First-principles data

Formula; Case; Functional; Activation energy from the adsorbed reactant [eV]; Activation energy of the reverse reaction from the separately adsorbed products [eV]; Transition-state energy relative to the gas-phase reactant [eV]; ΔΔE_TS (covered − clean, each vs. gas phase) [eV]
elementary step SiH₃Cl* → SiH₃* + Cl* on Mo₃Si(110) (Si termination) with CO pre-adsorbed at 3.0 per nm²; lateral cell area: 1.35 nm²; RPBE//rev-vdW-DF2; 0.32; 0.21; -0.46; 0.15